Calculated properties

* orthorhombic Pd2Au2Zn [Fmmm]: DFT (LDA) density of states within about 0.4 eV of the Fermi level 0.292 states/eV per atom
* rhombohedral K8Na3Tl13 [R-3m]: DFT-PBEsol density of states within about 0.4 eV of the Fermi level 0.462 states/eV per atom, shear modulus (Hill average) 8.92 GPa, Young's modulus (Hill average) 22.45 GPa, elastic constant C11 25.57 GPa, elastic constant C12 9.58 GPa, elastic constant C13 9.85 GPa